Calculated properties

indium monofluoride, two-dimensional (2D) nanosheet
functional: DFT (LDA)
average in-plane Young's modulus of the sheet: 20.81 N/m